* boron monoarsenide (space group #216), triaxial tension, σ$_{1}$ = σ$_{2}$ = σ$_{3}$: r2SCAN hydrostatic stress σ$_{h}$ (tension positive) at 0.8% average linear strain 3.18 GPa, hydrostatic stress σ$_{h}$ (tension positive) at 2% average linear strain 7.35 GPa, hydrostatic stress σ$_{h}$ (tension positive) at 4% average linear strain 12.9 GPa, hydrostatic stress σ$_{h}$ (tension positive) at 6% average linear strain 17.0 GPa, hydrostatic stress σ$_{h}$ (tension positive) at 8% average linear strain 19.9 GPa, hydrostatic stress σ$_{h}$ (tension positive) at 10% average linear strain 21.9 GPa